crystal	space group	system	method	remark	result
Os	P63/mmc	free-standing 1.65 nm diameter [10-10] nanowire, 72 atoms per repeat, 300 K, current along the wire	PBEsol on rescaled r²SCAN geometries	not checked against measurements; the k-mesh may miscount a channel	ballistic conductance 12.7 G₀; ballistic conductance per cross-sectional area 0.465 ×10¹⁵ S/m²; ratio to the bulk's ballistic conductance per area 0.409; ratio to the bulk's conductivity (at the same constant relaxation time) 0.0965
MoSi2	I4/mmm	free-standing 1.26 nm diameter [100] nanowire, 30 atoms per repeat, as Mo10Si20, 300 K, current along the wire	PBEsol on rescaled r²SCAN geometries	not checked against measurements	ballistic conductance (Fermi level shifted by -0.2 eV) 8.36 G₀; ballistic conductance (Fermi level shifted by -0.1 eV) 7.61 G₀; ballistic conductance (Fermi level shifted by +0.1 eV) 7.01 G₀; ballistic conductance (Fermi level shifted by +0.2 eV) 7.18 G₀
Co	Fm-3m	free-standing 0.48 nm diameter [100] nanowire, 6 atoms per repeat, 300 K, current along the wire	DFT-PBEsol	not checked against measurements	ballistic conductance 3.23 G₀; ballistic conductance per cross-sectional area 1.39 ×10¹⁵ S/m²; ratio to the bulk's ballistic conductance per area 0.798; ratio to the bulk's conductivity (at the same constant relaxation time) 1.13; share of the ballistic conductance in the majority spin channel 47 %
Ru	P6_3/mmc	freestanding [0001]-oriented nanowire, 0.64 nm in diameter,, 10 atoms per repeat, 300 K, current along the wire	PBEsol on rescaled r²SCAN geometries	not checked against measurements	ballistic conductance 4.63 G₀; ballistic conductance per cross-sectional area 1.14 ×10¹⁵ S/m²; ratio to the bulk's ballistic conductance per area 0.675; ratio to the bulk's conductivity (at the same constant relaxation time) 0.178; share of the ballistic conductance in the majority spin channel 54 %
Al	Fm-3m	freestanding [100]-oriented nanowire, 1.03 nm in diameter,, 21 atoms per repeat, 300 K, current along the wire	RPBE on rescaled r²SCAN geometries	not checked against measurements	ballistic conductance 16.0 G₀; ballistic conductance per cross-sectional area 1.43 ×10¹⁵ S/m²; ratio to the bulk's ballistic conductance per area 0.938; ratio to the bulk's conductivity (at the same constant relaxation time) 0.684
TaAs	I41md	free-standing 1.01 nm diameter [100] nanowire, 16 atoms per repeat, as Ta8As8, 300 K, current along the wire	RPBE on rescaled r²SCAN geometries	not checked against measurements; partly reconstructed from the ideal cut	ballistic conductance (Fermi level shifted by -0.2 eV) 3.47 G₀; ballistic conductance (Fermi level shifted by -0.1 eV) 2.44 G₀; ballistic conductance (Fermi level shifted by +0.1 eV) 2.43 G₀; ballistic conductance (Fermi level shifted by +0.2 eV) 3.33 G₀
WSi2	I4/mmm	free-standing 1.65 nm diameter [100] nanowire, 51 atoms per repeat, as W17Si34, 300 K, current along the wire	PBEsol on rescaled r²SCAN geometries	not checked against measurements; functionals differ widely on its moments; the k-mesh may miscount a channel	ballistic conductance (Fermi level shifted by -0.2 eV) 10.7 G₀; ballistic conductance (Fermi level shifted by -0.1 eV) 11.3 G₀; ballistic conductance (Fermi level shifted by +0.1 eV) 6.32 G₀; ballistic conductance (Fermi level shifted by +0.2 eV) 7.37 G₀
CoSi2	Fm-3m	freestanding [100]-oriented nanowire, 0.42 nm in diameter,, 6 atoms per repeat, as Co2Si4, 300 K, current along the wire	RPBE on rescaled r²SCAN geometries	not checked against measurements	ballistic conductance 1.63 G₀; ballistic conductance per cross-sectional area 0.871 ×10¹⁵ S/m²; ratio to the bulk's ballistic conductance per area 1.11; ratio to the bulk's conductivity (at the same constant relaxation time) 0.907; share of the ballistic conductance in the majority spin channel 91 %
W	Im-3m	freestanding [100]-oriented nanowire, 1.27 nm in diameter,, 25 atoms per repeat, 300 K, current along the wire	DFT (r2SCAN)	not checked against measurements	ballistic conductance 18.2 G₀; ballistic conductance per cross-sectional area 1.12 ×10¹⁵ S/m²; ratio to the bulk's ballistic conductance per area 1.28; ratio to the bulk's conductivity (at the same constant relaxation time) 0.937
TiN	Fm-3m	free-standing 0.48 nm diameter [111] nanowire, 14 atoms per repeat, as Ti7N7, 300 K, current along the wire	PBEsol on rescaled r²SCAN geometries	not checked against measurements; another spin state competes	ballistic conductance 0.935 G₀; ballistic conductance per cross-sectional area 0.405 ×10¹⁵ S/m²; ratio to the bulk's ballistic conductance per area 0.304; ratio to the bulk's conductivity (at the same constant relaxation time) 0.0692; share of the ballistic conductance in the majority spin channel 54 %
ScAl3	Pm-3m	freestanding [100]-oriented nanowire, 0.46 nm in diameter,, 4 atoms per repeat, as Al3Sc, 300 K, current along the wire	RPBE on rescaled r²SCAN geometries	not checked against measurements	ballistic conductance 2.15 G₀; ballistic conductance per cross-sectional area 0.975 ×10¹⁵ S/m²; ratio to the bulk's ballistic conductance per area 1.70; ratio to the bulk's conductivity (at the same constant relaxation time) 0.716; share of the ballistic conductance in the majority spin channel 49 %
Cu	Fm-3m	free-standing 1.68 nm diameter [100] nanowire, 69 atoms per repeat, 300 K, current along the wire	DFT (r2SCAN)	not checked against measurements; the k-mesh may miscount a channel	ballistic conductance (Fermi level shifted by -0.2 eV) 27.1 G₀; ballistic conductance (Fermi level shifted by -0.1 eV) 26.4 G₀; ballistic conductance (Fermi level shifted by +0.1 eV) 27.3 G₀; ballistic conductance (Fermi level shifted by +0.2 eV) 28.8 G₀